Relaxed structures from a DFT study of these cases:
- a bilayer of MoSSe (S-Mo-Se from the bottom) on MoSSe (Se-Mo-S from the bottom) in AbA BcB stacking; at +4% biaxial strain, sites lettered from the bottom, anions in capitals
- a bilayer of MoSSe (S-Mo-Se from the bottom) on MoSSe (Se-Mo-S from the bottom) midway between AbA BcB and AbA CaC stacking; at +4% biaxial strain, sites lettered from the bottom, anions in capitals
- a bilayer of MoSSe (S-Mo-Se from the bottom) on MoSSe (Se-Mo-S from the bottom) in AbA AbA stacking; at +4% biaxial strain, sites lettered from the bottom, anions in capitals
- a bilayer of MoSSe (S-Mo-Se from the bottom) on MoSSe (Se-Mo-S from the bottom) sliding from AbA BcB to AbA CaC stacking; at +4% biaxial strain, sites lettered from the bottom, anions in capitals
- a bilayer of MoSSe (S-Mo-Se from the bottom) on MoSSe (Se-Mo-S from the bottom) with its upper layer shifted 1/6 of the cell's long diagonal from AbA AbA stacking; at +4% biaxial strain, sites lettered from the bottom, anions in capitals
- a bilayer of MoSSe (S-Mo-Se from the bottom) on MoSSe (Se-Mo-S from the bottom) with its upper layer shifted 5/12 of the cell's long diagonal from AbA AbA stacking; at +4% biaxial strain, sites lettered from the bottom, anions in capitals

They can include metastable forms, forms that only their symmetry keeps from distorting, and reference structures, such as a clean host or a free molecule. Many lattices were held, and may come from another functional.

A free-standing sheet (1 Mo, 1 S and 1 Se atoms), relaxed in r2SCAN+rVV10:
3
Lattice="2.9141 -1.6825 0 2.9141 1.6825 0 0 0 18" pbc="T T F"
S 0 0 7.43
Mo 1.943 0 8.917
Se 0 0 10.569

A free-standing sheet (2 Mo, 2 S and 2 Se atoms), relaxed in r2SCAN+rVV10:
6
Lattice="2.9141 -1.6825 0 2.9141 1.6825 0 0 0 24" pbc="T T F"
Se 0 0 7.014
Mo 1.943 0 8.666
S 0 0 10.153
S 0 0 13.847
Mo 1.943 0 15.334
Se 0 0 16.986

A free-standing sheet (2 Mo, 2 S and 2 Se atoms), relaxed in r2SCAN+rVV10 with the layers' lateral shift held:
6
Lattice="2.9141 -1.6825 0 2.9141 1.6825 0 0 0 24" pbc="T T F"
Se 0.004 0 7.156
Mo 1.943 0 8.808
S 5.824 0 10.295
S 0.975 0 13.705
Mo 2.914 0 15.192
Se 0.968 0 16.844

A free-standing sheet (2 Mo, 2 S and 2 Se atoms), relaxed in r2SCAN+rVV10:
6
Lattice="2.9141 -1.6825 0 2.9141 1.6825 0 0 0 24" pbc="T T F"
Se 0 0 7.36
Mo 1.943 0 9.012
S 0 0 10.498
S 1.943 0 13.502
Mo 3.886 0 14.987
Se 1.943 0 16.64

A free-standing sheet (2 Mo, 2 S and 2 Se atoms), relaxed in r2SCAN+rVV10 with the layers' lateral shift held:
6
Lattice="2.9141 -1.6825 0 2.9141 1.6825 0 0 0 24" pbc="T T F"
Se 5.826 0 7.328
Mo 1.943 0 8.979
S 0.002 0 10.466
S 2.426 0 13.534
Mo 4.372 0 15.02
Se 2.43 0 16.673

A free-standing sheet (2 Mo, 2 S and 2 Se atoms), relaxed in r2SCAN+rVV10 with the layers' lateral shift held:
6
Lattice="2.9141 -1.6825 0 2.9141 1.6825 0 0 0 24" pbc="T T F"
Se 0 0 7.302
Mo 1.943 0 8.954
S 0 0 10.44
S 2.914 0 13.56
Mo 4.857 0 15.046
Se 2.914 0 16.698

A free-standing sheet (1 Mo, 1 S and 1 Se atoms), relaxed in r2SCAN+rVV10:
3
Lattice="2.8937 -1.6825 0 2.8937 1.6825 0 0 0 18" pbc="T T F"
S 5.787 0 7.427
Mo 1.93 0 8.917
Se 5.787 0 10.573

A free-standing sheet (1 Mo, 1 S and 1 Se atoms), relaxed in r2SCAN+rVV10:
3
Lattice="2.9345 -1.6825 0 2.9345 1.6825 0 0 0 18" pbc="T T F"
S 0.001 0 7.434
Mo 1.955 0 8.917
Se 0.001 0 10.566

A free-standing sheet (1 Mo, 1 S and 1 Se atoms), relaxed in rev-vdW-DF2:
3
Lattice="2.9071 -1.6784 0 2.9071 1.6784 0 0 0 18" pbc="T T F"
S 0 0 7.417
Mo 1.938 0 8.913
Se 0 0 10.582

A free-standing sheet (2 Mo, 2 S and 2 Se atoms), relaxed in rev-vdW-DF2:
6
Lattice="2.9071 -1.6784 0 2.9071 1.6784 0 0 0 24" pbc="T T F"
Se 0 0 7.031
Mo 1.938 0 8.701
S 0 0 10.197
S 0 0 13.803
Mo 1.938 0 15.299
Se 0 0 16.969

A free-standing sheet (2 Mo, 2 S and 2 Se atoms), relaxed in rev-vdW-DF2 with the layers' lateral shift held:
6
Lattice="2.9071 -1.6784 0 2.9071 1.6784 0 0 0 24" pbc="T T F"
Se 0.004 0 7.172
Mo 1.939 0 8.841
S 5.81 0 10.337
S 0.973 0 13.663
Mo 2.907 0 15.159
Se 0.965 0 16.828

A free-standing sheet (2 Mo, 2 S and 2 Se atoms), relaxed in rev-vdW-DF2:
6
Lattice="2.9071 -1.6784 0 2.9071 1.6784 0 0 0 24" pbc="T T F"
Se 0 0 7.375
Mo 1.938 0 9.044
S 0 0 10.541
S 1.938 0 13.459
Mo 3.876 0 14.955
Se 1.938 0 16.625

A free-standing sheet (2 Mo, 2 S and 2 Se atoms), relaxed in rev-vdW-DF2 with the layers' lateral shift held:
6
Lattice="2.9071 -1.6784 0 2.9071 1.6784 0 0 0 24" pbc="T T F"
Se 5.812 0 7.344
Mo 1.938 0 9.012
S 0.002 0 10.509
S 2.421 0 13.491
Mo 4.361 0 14.987
Se 2.424 0 16.656

A free-standing sheet (2 Mo, 2 S and 2 Se atoms), relaxed in rev-vdW-DF2 with the layers' lateral shift held:
6
Lattice="2.9071 -1.6784 0 2.9071 1.6784 0 0 0 24" pbc="T T F"
Se 0 0 7.316
Mo 1.938 0 8.985
S 0 0 10.482
S 2.907 0 13.518
Mo 4.845 0 15.015
Se 2.907 0 16.684

A free-standing sheet (1 Mo, 1 S and 1 Se atoms), relaxed in rev-vdW-DF2:
3
Lattice="2.8868 -1.6784 0 2.8868 1.6784 0 0 0 18" pbc="T T F"
S 5.773 0 7.414
Mo 1.926 0 8.913
Se 5.773 0 10.586

A free-standing sheet (1 Mo, 1 S and 1 Se atoms), relaxed in rev-vdW-DF2:
3
Lattice="2.9275 -1.6784 0 2.9275 1.6784 0 0 0 18" pbc="T T F"
S 0.001 0 7.421
Mo 1.95 0 8.914
Se 0.001 0 10.579

A free-standing sheet (1 Mo, 1 S and 1 Se atoms), relaxed in optB86b-vdW:
3
Lattice="2.9049 -1.6772 0 2.9049 1.6772 0 0 0 18" pbc="T T F"
S 0 0 7.417
Mo 1.937 0 8.913
Se 0 0 10.582

A free-standing sheet (2 Mo, 2 S and 2 Se atoms), relaxed in optB86b-vdW:
6
Lattice="2.9049 -1.6772 0 2.9049 1.6772 0 0 0 24" pbc="T T F"
Se 0 0 7.028
Mo 1.937 0 8.697
S 0 0 10.194
S 0 0 13.806
Mo 1.937 0 15.303
Se 0 0 16.972

A free-standing sheet (2 Mo, 2 S and 2 Se atoms), relaxed in optB86b-vdW with the layers' lateral shift held:
6
Lattice="2.9049 -1.6772 0 2.9049 1.6772 0 0 0 24" pbc="T T F"
Se 0.004 0 7.164
Mo 1.937 0 8.834
S 5.806 0 10.331
S 0.972 0 13.669
Mo 2.904 0 15.166
Se 0.965 0 16.836

A free-standing sheet (2 Mo, 2 S and 2 Se atoms), relaxed in optB86b-vdW:
6
Lattice="2.9049 -1.6772 0 2.9049 1.6772 0 0 0 24" pbc="T T F"
Se 0 0 7.367
Mo 1.937 0 9.036
S 0 0 10.533
S 1.937 0 13.467
Mo 3.873 0 14.963
Se 1.937 0 16.633

A free-standing sheet (2 Mo, 2 S and 2 Se atoms), relaxed in optB86b-vdW with the layers' lateral shift held:
6
Lattice="2.9049 -1.6772 0 2.9049 1.6772 0 0 0 24" pbc="T T F"
Se 5.808 0 7.335
Mo 1.937 0 9.004
S 0.002 0 10.501
S 2.419 0 13.499
Mo 4.358 0 14.996
Se 2.422 0 16.665

A free-standing sheet (2 Mo, 2 S and 2 Se atoms), relaxed in optB86b-vdW with the layers' lateral shift held:
6
Lattice="2.9049 -1.6772 0 2.9049 1.6772 0 0 0 24" pbc="T T F"
Se 0 0 7.307
Mo 1.937 0 8.977
S 0 0 10.473
S 2.905 0 13.527
Mo 4.842 0 15.023
Se 2.905 0 16.693

A free-standing sheet (1 Mo, 1 S and 1 Se atoms), relaxed in optB86b-vdW:
3
Lattice="2.8846 -1.6772 0 2.8846 1.6772 0 0 0 18" pbc="T T F"
S 5.768 0 7.414
Mo 1.924 0 8.914
Se 5.768 0 10.586

A free-standing sheet (1 Mo, 1 S and 1 Se atoms), relaxed in optB86b-vdW:
3
Lattice="2.9253 -1.6772 0 2.9253 1.6772 0 0 0 18" pbc="T T F"
S 0.001 0 7.421
Mo 1.949 0 8.914
Se 0.001 0 10.579

A free-standing sheet (1 Mo, 1 S and 1 Se atoms), relaxed in LDA:
3
Lattice="2.8655 -1.6544 0 2.8655 1.6544 0 0 0 18" pbc="T T F"
S 0 0 7.434
Mo 1.91 0 8.914
Se 0 0 10.565

A free-standing sheet (2 Mo, 2 S and 2 Se atoms), relaxed in LDA:
6
Lattice="2.8655 -1.6544 0 2.8655 1.6544 0 0 0 24" pbc="T T F"
Se 0 0 7.066
Mo 1.91 0 8.717
S 0 0 10.198
S 0 0 13.802
Mo 1.91 0 15.283
Se 0 0 16.934

A free-standing sheet (2 Mo, 2 S and 2 Se atoms), relaxed in LDA with the layers' lateral shift held:
6
Lattice="2.8655 -1.6544 0 2.8655 1.6544 0 0 0 24" pbc="T T F"
Se 0.003 0 7.23
Mo 1.911 0 8.881
S 5.727 0 10.362
S 0.958 0 13.638
Mo 2.865 0 15.119
Se 0.952 0 16.77

A free-standing sheet (2 Mo, 2 S and 2 Se atoms), relaxed in LDA:
6
Lattice="2.8655 -1.6544 0 2.8655 1.6544 0 0 0 24" pbc="T T F"
Se 0 0 7.478
Mo 1.91 0 9.128
S 0 0 10.61
S 1.91 0 13.39
Mo 3.821 0 14.871
Se 1.91 0 16.522

A free-standing sheet (2 Mo, 2 S and 2 Se atoms), relaxed in LDA with the layers' lateral shift held:
6
Lattice="2.8655 -1.6544 0 2.8655 1.6544 0 0 0 24" pbc="T T F"
Se 5.729 0 7.44
Mo 1.91 0 9.091
S 0.002 0 10.572
S 2.386 0 13.428
Mo 4.299 0 14.909
Se 2.389 0 16.56

A free-standing sheet (2 Mo, 2 S and 2 Se atoms), relaxed in LDA with the layers' lateral shift held:
6
Lattice="2.8655 -1.6544 0 2.8655 1.6544 0 0 0 24" pbc="T T F"
Se 5.73 0 7.41
Mo 1.91 0 9.061
S 0 0 10.542
S 2.866 0 13.458
Mo 4.776 0 14.939
Se 2.865 0 16.59

A free-standing sheet (1 Mo, 1 S and 1 Se atoms), relaxed in LDA:
3
Lattice="2.8454 -1.6544 0 2.8454 1.6544 0 0 0 18" pbc="T T F"
S 5.69 0 7.431
Mo 1.898 0 8.914
Se 5.69 0 10.569

A free-standing sheet (1 Mo, 1 S and 1 Se atoms), relaxed in LDA:
3
Lattice="2.8856 -1.6544 0 2.8856 1.6544 0 0 0 18" pbc="T T F"
S 0.001 0 7.438
Mo 1.922 0 8.914
Se 0.001 0 10.562

A free-standing sheet (2 Mo, 2 S and 2 Se atoms), relaxed in r2SCAN+rVV10 with the layers' lateral shift held:
6
Lattice="2.9141 -1.6825 0 2.9141 1.6825 0 0 0 24" pbc="T T F"
Se 2.914 1.678 7.244
Mo 1.943 -0.001 8.896
S 2.914 -1.677 10.382
S 2.914 0.415 13.618
Mo 4.857 0.421 15.104
Se 2.914 0.425 16.756
